DFT results

Formula & System & Method & Remark & Result \\
\hline
the reaction CF3C(O)CHC(CF)O* → CC(O)CHC(CF3)O* + F* on Ru(0001) & - & RPBE//rev-vdW-DF2 & not checked against measurements & reaction energy with each species adsorbed separately -0.73 eV \\
hydroxylated SiO$_2$(101) in the α-cristobalite phase with 4.9 single (Q³) silanol sites per nm² & reaction BuSH → SBu* + H* (by S-H scission, opening one of the surface's Si-O bonds; BuSH = butanethiol), surface cell area 1.63 nm² & HSE06-D3(BJ)//r2SCAN+rVV10 & not checked against measurements & reaction energy from the separated reactants to the adsorbed products 0.88 eV \\
HCO(ads) → CH(ads) + O(ads) on Si-terminated IrSi(011) (axes b < a < c) & - & RPBE//rev-vdW-DF2 & not checked against measurements & reaction energy with each species adsorbed separately 1.14 eV \\
the reaction Al(CH3CH(CH2)CH3)2* + Co(tmeda)Cl2* → Al(CH3CH(CH2)CH3)2Cl* + Co(tmeda)Cl* on Al/Co-terminated CoAl(110) & tmeda: tetramethylethylenediamine & RPBE//rev-vdW-DF2 & this method puts whole depositions too far uphill; may include the slab's own magnetism & reaction energy with each species adsorbed separately -0.70 eV \\
BF$_2$* → BF* + F* on Mo(111) & - & optB88-vdW//rev-vdW-DF2 & not checked against measurements & reaction energy with each species adsorbed separately -0.32 eV \\
CH$_3$CCH$_2$* → CH$_3$CCH* + H* on W(110) & - & r2SCAN+rVV10//rev-vdW-DF2 & not checked against measurements & reaction energy with each species adsorbed separately -1.57 eV \\
reaction Al(dmap)(CH3)2* → Al(dmap)(CH3)* + CH3* on Cu(111) & dmap: 1-dimethylamino-2-propoxide & optB88-vdW//rev-vdW-DF2 & this method puts whole depositions too far uphill & reaction energy with each species adsorbed separately 0.20 eV \\
formation of MoO$_2$(HBr)(NH)* from MoO$_2$(NH$_2$)Br* on the Mo/N-terminated (001) surface of β-Mo$_2$N & - & rev-vdW-DF2 & this method puts whole depositions too far uphill & reaction energy with each species adsorbed separately 2.79 eV \\
amorphous HfO2 with 6.7 OH per nm² & reaction BuPO3H2 → O2P(OH)Bu* + H* (by O-H scission; BuPO3H2 = butylphosphonic acid), 1.19 nm² cell & ωB97M-V//r2SCAN+rVV10 & not checked against measurements; one patch of a glass that a learned potential made & reaction energy from the separated reactants to the adsorbed products -2.30 eV \\
HI* dissociation to H* and I* on δ-Ni$_2$Si(100) with Ni termination (indexed with b < a < c) & - & RPBE//rev-vdW-DF2 & not checked against measurements & reaction energy with each species adsorbed separately -1.36 eV \\
dissociation of adsorbed SiH$_3$Br into SiH$_3$* and Br* on Si-terminated t-WSi$_2$(112) (tetragonal) & - & optB88-vdW//rev-vdW-DF2 & not checked against measurements & reaction energy with each species adsorbed separately -1.29 eV \\
dissociation of adsorbed Al(CH$_3$CH(CH$_2$)CH$_3$) into adsorbed Al and adsorbed CH$_3$CH(CH$_2$)CH$_3$ on Al/Rh-terminated RhAl(110) & - & rev-vdW-DF2 & this method puts whole depositions too far uphill & reaction energy with each species adsorbed separately 0.83 eV \\
H$_2$O* dissociation into OH* and H* on Al-terminated RuAl(100) with 20.5 preadsorbed O atoms per nm² & supercell area of 1.07 nm² & rev-vdW-DF2 & not checked against measurements; the surface itself rearranges; an adsorbed state may be short-lived; the layer rearranges into a higher form than its reference, and a lower one may exist; the layer has a lower arrangement that the search missed; may include a further rebuilding of the surface & reaction energy with each species adsorbed separately -1.91 eV \\
bare TiN(100) & reaction BuNH2 → C4H10N* + H* (by C-H scission, with the H going to the surface's N; BuNH2 = butylamine), 1.16 nm² cell & rev-vdW-DF2//r2SCAN+rVV10 & not checked against measurements & reaction energy from the separated reactants to the adsorbed products 0.12 eV \\
the reaction Al(CH3CH(CH2)CH3)(hfac)* → Al(CH3CH(CH2)CH3)* + hfac* on Al-terminated θ-CuAl2(001) & hfac: hexafluoroacetylacetonate & rev-vdW-DF2 & this method puts whole depositions too far uphill; the surface itself rearranges & reaction energy with each species adsorbed separately 0.45 eV \\
C$_2$H$_5$* → CH$_3$* + CH$_2$* on Rh(111) & - & rev-vdW-DF2 & not checked against measurements & reaction energy with each species adsorbed separately 0.04 eV \\
dissociation of adsorbed Ta(CH$_3$)Cl$_2$ into adsorbed TaCl$_2$ and CH$_3$ on the Al-terminated Al$_3$Ta(110) surface & - & r2SCAN+rVV10//rev-vdW-DF2 & this method puts whole depositions too far uphill & reaction energy with each species adsorbed separately 0.34 eV \\
amorphous InGaZnO$_4$ surface bearing 6.9 OH groups per nm² & reaction HfCl4 → HfCl3* + Cl* at a full inhibitor layer of butanethiol (bound by BuSH + OH* → C4H9S* + H2O; 5.2 per nm²), less one molecule per cell,, surface cell area 1.16 nm² & rev-vdW-DF2//r2SCAN+rVV10 & not checked against measurements; one patch of a glass that a learned potential made; the slab has a lower form & reaction energy from the separated reactants to the adsorbed products -1.67 eV \\
the reaction H2* → 2 H* on Ir(111) precovered with 7.8 F per nm² & 1.03 nm² cell & optB88-vdW//rev-vdW-DF2 & not checked against measurements; an adsorbed state may be short-lived & reaction energy with each species adsorbed separately -0.21 eV \\
H-capped silicon (100)-(2×1) surface, one H on each atom of the dimers & reaction Si-H* + SiH2I2 → Si-SiH2I* + HI, surface cell area 1.18 nm² & ωB97M-V//r2SCAN+rVV10 & not checked against measurements; other bonds change too & reaction energy from the separated reactants to the adsorbed products 0.16 eV; overall reaction energy, separated reactants to separated products 0.37 eV; energy required to desorb the gaseous product 0.21 eV \\
Si$_{0.5}$Ge$_{0.5}$(100)(2×1) with one F per dimer atom & etch step (*Ge)2SiF2 + F(g) → (*Ge)SiF3 + *Ge• (F• breaking the Si-Ge back bond, from the Si side; once the site has reacted with 1 F2), initial bond lengths at one Si site: Si–F 1.58 and 1.59 Å, Si–Ge 2.37 and 2.37 Å, cell area 1.22 nm² & rev-vdW-DF2//r2SCAN+rVV10 & not checked against measurements; a structure isn't fully relaxed; its electronic state is in doubt; one random arrangement of the alloy & E(product) − E(separated reactants) -4.45 eV \\
the reaction SiCH3* → CH3* + Si* on Si-terminated C54-TiSi2(111) & - & r2SCAN+rVV10//rev-vdW-DF2 & not checked against measurements; the surface itself rearranges & reaction energy with each species adsorbed separately 0.27 eV \\
a-Si$_3$N$_4$ slab terminated by NH$_2$ (4.3 nm⁻²) and NH (4.3 nm⁻²) & reaction [C5H9O2]* + MoO2Cl2 → Cl* + [C5H9O2]MoO2Cl at a full inhibitor layer of pivalic acid (bound by tBuCOOH + NH2* → C5H9O2* + NH3; 3.4 per nm²), less one molecule per cell,, surface cell area 1.16 nm² & r2SCAN+rVV10 & not checked against measurements; its edge-sharing tetrahedra may be unusually reactive; one patch of a glass that a learned potential made; the slab has a lower form & reaction energy from the separated reactants to the adsorbed products -0.13 eV; overall reaction energy, separated reactants to separated products 0.33 eV \\
reaction H2* + I* → HI* + H* on Si-terminated hexagonal MoSi2(10-11) & - & RPBE//rev-vdW-DF2 & not checked against measurements; the surface itself rearranges & reaction energy with each species adsorbed separately 0.76 eV \\